According to the study of adsorption in HSE06+D4 (starting from r2SCAN's structures), Cr$_{4}$BaS$_{7}$(120) surface (space group P2$_{1}$/c, #14) has a H adsorption energy (HSE06+D4) of -0.94 eV. According to the study of adsorption in HSE06+D4 (starting from r2SCAN's structures), the (100) surface of W (space group Pm-3n) has a H adsorption energy (HSE06+D4) of -1.07 eV, a Cl adsorption energy (HSE06+D4) of -2.52 eV and an E$_{ads}$(H) − E$_{ads}$(Cl) (HSE06+D4) of 1.45 eV. At the the study of adsorption in HSE06+D4 (starting from r2SCAN+rVV10's structures) level, the (100) surface of In3AlAs4 (space group P-43m) shows a H adsorption energy (HSE06+D4) of 0.41 eV. According to the study of adsorption in HSE06+D4 (starting from r2SCAN's structures), the (0001) surface of Al6C3N2 (space group R-3m) (remark: at this coverage) has a H adsorption energy (HSE06+D4) of 0.94 eV. According to the study of adsorption in HSE06+D4 (starting from r2SCAN's structures), the (001) surface of Ta3Mo2Bi2 (space group I4/mmm) has a H adsorption energy (HSE06+D4) of 0.41 eV. According to the study of adsorption in HSE06+D4 (starting from r2SCAN's structures), the (100) surface of Hf3NbC4 (space group Pm-3m) (remark: on one of two sides that nearly tie) has a H adsorption energy (HSE06+D4) of -0.44 eV. According to the study of adsorption in HSE06+D4 (starting from r2SCAN's structures), Ni$_{2}$Sb(001) surface (space group P4/nmm, #129) has a H adsorption energy (HSE06+D4) of 0.20 eV, an E$_{ads}$ of CO (HSE06+D4) of -1.55 eV and a hydrogen adsorption energy minus CO adsorption energy from HSE06 with the D4 dispersion correction of 1.76 eV. According to the study of adsorption in HSE06+D4 (starting from r2SCAN+rVV10's structures), RhSc$_{3}$S$_{6}$(100) surface (space group Fdd2, #43) (slab: large) has a H adsorption energy (HSE06+D4) of -0.65 eV. According to the study of adsorption in HSE06+D4 (starting from r2SCAN's structures), the (100) surface of Zn3MoN4 (space group P-43m) (slab: large) has a H adsorption energy (HSE06+D4) of -0.61 eV. At the the study of adsorption in HSE06+D4 (starting from r2SCAN's structures) level, Ta$_{2}$ZrN$_{4}$(023) surface (space group Cmcm, #63) shows a H adsorption energy (HSE06+D4) of -1.26 eV. According to the study of adsorption in HSE06+D4 (starting from r2SCAN's structures), Ga$_{10}$Ru$_{12}$Ta$_{3}$Ge(010) surface (space group Cmmm, #65) has a H adsorption energy (HSE06+D4) of -0.25 eV, an E$_{ads}$ of CO (HSE06+D4) of -0.36 eV and a hydrogen adsorption energy minus CO adsorption energy from HSE06 with the D4 dispersion correction of 0.11 eV. According to the study of adsorption in HSE06+D4 (starting from r2SCAN+rVV10's structures), PdSe$_{2}$O$_{5}$(100) surface (space group C2/c, #15) has a H adsorption energy (HSE06+D4) of 0.41 eV. At the the study of adsorption in HSE06+D4 (starting from r2SCAN's structures) level, AlW$_{3}$(110) surface (space group P4/mmm, #123) shows a H adsorption energy (HSE06+D4) of -1.12 eV. According to the study of adsorption in HSE06+D4 (starting from r2SCAN's structures), the (11-20) surface of KSnP (space group R3m) (slab: large) has a H adsorption energy (HSE06+D4) of -0.80 eV. According to the study of adsorption in HSE06+D4 (starting from r2SCAN's structures), Ti$_{5}$CN$_{4}$(10$\bar{1}$10) surface (space group R$\bar{3}$m, #166) has a H adsorption energy (HSE06+D4) of 0.09 eV, a Cl adsorption energy (HSE06+D4) of -1.77 eV and an E$_{ads}$(H) − E$_{ads}$(Cl) (HSE06+D4) of 1.86 eV. According to the study of adsorption in HSE06+D4 (starting from r2SCAN's structures), InCuPt$_{2}$(111) surface (space group P4/mmm, #123) has a H adsorption energy (HSE06+D4) of -0.77 eV. According to the study of adsorption in HSE06+D4 (starting from r2SCAN's structures), Mn$_{13}$Si$_{2}$I$_{24}$(0001) surface (space group P$\bar{3}$, #147) (slab: large) has a H adsorption energy (HSE06+D4) of -0.70 eV. According to the study of adsorption in HSE06+D4 (starting from r2SCAN's structures), Zn$_{3}$CdO$_{4}$(11$\bar{2}$0) surface (space group P3m1, #156) (remark: at this coverage) has a H adsorption energy (HSE06+D4) of -0.32 eV. At the the study of adsorption in HSE06+D4 (starting from r2SCAN's structures) level, Mn$_{5}$O$_{8}$(0001) surface (space group R$\bar{3}$m, #166) (slab: large) shows a H adsorption energy (HSE06+D4) of -0.20 eV. At the the study of adsorption in HSE06+D4 (starting from r2SCAN's structures) level, ZnMg$_{4}$O$_{5}$(110) surface (space group I4/mmm, #139) (remark: at this coverage) shows a H adsorption energy (HSE06+D4) of 1.47 eV. At the the study of adsorption in HSE06+D4 (starting from r2SCAN's structures) level, the (001) surface of PdCu47Ge6 (space group P1) (remark: on one of two sides that nearly tie) shows a H adsorption energy (HSE06+D4) of -0.41 eV and a hydrogen adsorption energy minus CO adsorption energy from HSE06 with the D4 dispersion correction of 0.70 eV. At the the study of adsorption in HSE06+D4 (starting from r2SCAN's structures) level, the (0001) surface of Ti2ON (space group P63/mmc) shows a H adsorption energy (HSE06+D4) of -1.42 eV. At the the study of adsorption in HSE06+D4 (starting from r2SCAN's structures) level, chalcopyrite zinc silicon arsenide(110) surface (space group I$\bar{4}$2d, #122) (slab: large) shows a H adsorption energy (HSE06+D4) of -0.07 eV. At the the study of adsorption in HSE06+D4 (starting from r2SCAN's structures) level, Ga$_{3}$Pd$_{2}$La(10$\bar{1}$0) surface (space group P6/mmm, #191) shows a H adsorption energy (HSE06+D4) of -0.54 eV, an E$_{ads}$ of CO (HSE06+D4) of -0.94 eV and a hydrogen adsorption energy minus CO adsorption energy from HSE06 with the D4 dispersion correction of 0.39 eV. At the the study of adsorption in HSE06+D4 (starting from r2SCAN's structures) level, WHf$_{11}$Sc$_{12}$N$_{24}$(01$\bar{1}$2) surface (space group P$\bar{3}$m1, #164) shows a H adsorption energy (HSE06+D4) of -0.96 eV, a N adsorption energy (HSE06+D4) of -0.88 eV and an E$_{ads}$(H) − E$_{ads}$(N) (HSE06+D4) of -0.08 eV. According to the study of adsorption in HSE06+D4 (starting from r2SCAN's structures), Nb$_{4}$ZnS$_{8}$(0001) surface (space group P6$_{3}$mc, #186) has a H adsorption energy (HSE06+D4) of -0.41 eV. At the the study of adsorption in HSE06+D4 (starting from r2SCAN's structures) level, Bi$_{3}$Sr$_{2}$O$_{6}$(010) surface (space group Amm2, #38) (slab: large) shows a H adsorption energy (HSE06+D4) of -0.67 eV. According to the study of adsorption in HSE06+D4 (starting from r2SCAN's structures), Nb$_{3}$Mg$_{2}$N$_{5}$(103) surface (space group C2/m, #12) has a H adsorption energy (HSE06+D4) of -0.50 eV, a Cl adsorption energy (HSE06+D4) of -2.09 eV and an E$_{ads}$(H) − E$_{ads}$(Cl) (HSE06+D4) of 1.60 eV. According to the study of adsorption in HSE06+D4 (starting from r2SCAN's structures), SnNbTaC(0001) surface (space group P$\bar{3}$m1, #164) has a H adsorption energy (HSE06+D4) of 0.04 eV. According to the study of adsorption in HSE06+D4 (starting from r2SCAN+rVV10's structures), In$_{2}$CdGeP$_{4}$(110) surface (space group Pmn2$_{1}$, #31) has a H adsorption energy (HSE06+D4) of 0.39 eV. According to the study of adsorption in HSE06+D4 (starting from r2SCAN's structures), AuVB(010) surface (space group Cmcm, #63) has a H adsorption energy (HSE06+D4) of -0.45 eV. According to the study of adsorption in HSE06+D4 (starting from r2SCAN+rVV10's structures), VK$_{2}$SbSe$_{2}$S$_{3}$(011) surface (space group Pnma, #62) (slab: large) has a H adsorption energy (HSE06+D4) of -0.29 eV.